Simulation summary

When electrons in beta-triboron silicide is calculated with HSE06 with spin–orbit coupling, the thermoelectric power at room temperature and a carrier density of 1e+18 cm⁻³ is -519 μV/K, the thermoelectric power at room temperature and a carrier density of 1e+19 cm⁻³ is -323 μV/K, the thermoelectric power at room temperature and a carrier density of 1e+20 cm⁻³ is -148 μV/K and the thermoelectric power at room temperature and a carrier density of 1e+21 cm⁻³ is -34 μV/K.
We ran r²SCAN with spin–orbit coupling on holes in Li2W2O7 (lithium ditungstate) (P-1) (remark: The holes are so heavy that they may hop rather than move in bands, which the calculation assumes) and found that its thermoelectric power at room temperature and a carrier density of 1e+18 cm⁻³ is 752 μV/K, its thermoelectric power at room temperature and a carrier density of 1e+19 cm⁻³ is 553 μV/K, its thermoelectric power at room temperature and a carrier density of 1e+20 cm⁻³ is 355 μV/K and its thermoelectric power at room temperature and a carrier density of 1e+21 cm⁻³ is 157 μV/K.
When holes in SrLu2O4 (Cmcm) is calculated with r²SCAN with spin–orbit coupling, the thermoelectric power at room temperature and a carrier density of 1e+18 cm⁻³ is 652 μV/K, the thermoelectric power at room temperature and a carrier density of 1e+19 cm⁻³ is 454 μV/K, the thermoelectric power at room temperature and a carrier density of 1e+20 cm⁻³ is 261 μV/K and the thermoelectric power at room temperature and a carrier density of 1e+21 cm⁻³ is 99 μV/K.
When electrons in Y3ONS2 (C2/m) is calculated with HSE06 with spin–orbit coupling, the thermoelectric power at room temperature and a carrier density of 1e+18 cm⁻³ is -559 μV/K, the thermoelectric power at room temperature and a carrier density of 1e+19 cm⁻³ is -362 μV/K, the thermoelectric power at room temperature and a carrier density of 1e+20 cm⁻³ is -177 μV/K and the thermoelectric power at room temperature and a carrier density of 1e+21 cm⁻³ is -30 μV/K.
When holes in fluorite-type strontium dichloride (Fm-3m) is calculated with HSE06 with spin–orbit coupling, the thermoelectric power at room temperature and a carrier density of 1e+18 cm⁻³ is 666 μV/K, the thermoelectric power at room temperature and a carrier density of 1e+19 cm⁻³ is 468 μV/K, the thermoelectric power at room temperature and a carrier density of 1e+20 cm⁻³ is 274 μV/K and the thermoelectric power at room temperature and a carrier density of 1e+21 cm⁻³ is 105 μV/K.
We ran HSE06 with spin–orbit coupling on electrons in MgHg2Cd2Te5 (I-4m2) and found that its thermoelectric power at room temperature and a carrier density of 1e+18 cm⁻³ is -183 μV/K and its thermoelectric power at room temperature and a carrier density of 1e+19 cm⁻³ is -59 μV/K.
When electrons in Mg3ZnO4 (Pmmm) is calculated with r²SCAN with spin–orbit coupling, the thermoelectric power at room temperature and a carrier density of 1e+18 cm⁻³ is -354 μV/K, the thermoelectric power at room temperature and a carrier density of 1e+19 cm⁻³ is -169 μV/K and the thermoelectric power at room temperature and a carrier density of 1e+20 cm⁻³ is -48 μV/K.
We ran HSE06 with spin–orbit coupling on electrons in Ba3Si2P4 (C2/c) and found that its thermoelectric power at room temperature and a carrier density of 1e+18 cm⁻³ is -425 μV/K, its thermoelectric power at room temperature and a carrier density of 1e+19 cm⁻³ is -233 μV/K, its thermoelectric power at room temperature and a carrier density of 1e+20 cm⁻³ is -84 μV/K and its thermoelectric power at room temperature and a carrier density of 1e+21 cm⁻³ is -36 μV/K.